Sb on the S site (Sb<sub>S</sub>) in arsenic monosulfide (C2/m) (substituted fraction x = 1/24) was studied in r²SCAN+D3(BJ), where its substitution energy equals 0.9 eV. Te on the P site (Te<sub>P</sub>) in HfP<sub>2</sub>S<sub>6</sub> (Fdd2) (substituted fraction x = 1/8) was studied in r²SCAN+D3(BJ)-ATM (remark: doubtful: it relaxed to a cell whose proportions differ from the given one's by over 8%), where its substitution energy equals 2.9 eV. Within DFT-HSE06, Al on the Si site (Al<sub>Si</sub>) (6-fold site) in CoTiSi<sub>4</sub> (R-3m) (substituted fraction x = 1/16) (remark: doubtful: it includes the strain energy of another functional's geometry) is found to have a substitution energy of 0.1 eV. Within DFT-r2SCAN, Mo substituting for Nb (site 2 of 2) in Ti5Nb3CN7 (Cm) (1 in 6) is found to have a substitution energy of 1.5 eV. Pb substituting for Mg in Mg2LaPd (Cmcm) (1 in 12) was studied in DFT-HSE06, where its substitution energy equals -0.6 eV. Bi substituting for Pt (site 2 of 2) in ZrTa2Pt2Se10 (P3m1) (1 in 6) was studied in MACE-MPA-0 (machine-learned potential) (remark: doubtful: it includes the strain energy of another functional's geometry), where its substitution energy equals 0.9 eV. In on the Pd site (In<sub>Pd</sub>) (next to 7 Al, 1 Hf and 6 Pd) in Al<sub>2</sub>Pd<sub>3</sub>Hf (P-3m1) (substituted fraction x = 1/18) was studied in r²SCAN-L (remark: doubtful: it includes the strain energy of another functional's geometry), where its substitution energy equals 2.1 eV. Ag substituting for Au (site 2 of 3) in Sr2Au4CuSi3 (P-4m2) (1 in 12) was studied in PET-OMat-S (machine-learned potential), where its substitution energy equals 0.5 eV. Zr on the vanadium site (Zr<sub>V</sub>) in Co<sub>5</sub>V<sub>4</sub>Sb<sub>5</sub> (I-4) (substituted fraction x = 1/8) was studied in DFT-PBEsol, where its substitution energy equals -0.5 eV. W on the In site (W<sub>In</sub>) in B2 InPd (substituted fraction x = 1/16) was studied in SevenNet-0 (machine-learned potential), where its substitution energy equals 2.2 eV. Within r²SCAN+rVV10, Sn on the Mg site (Sn<sub>Mg</sub>) (next to 4 In and 8 Mg) in ordered Mg<sub>3</sub>In<sub>0.5</sub>Al<sub>0.5</sub> (P4/mmm) (substituted fraction x = 1/24) is found to have a substitution energy of 0.0 eV. Cu on the Nb site (Cu<sub>Nb</sub>) in A15 IrNb<sub>3</sub> (substituted fraction x = 1/24) was studied in PET-MAD-S 1.6 (machine-learned potential), where its substitution energy equals 1.1 eV.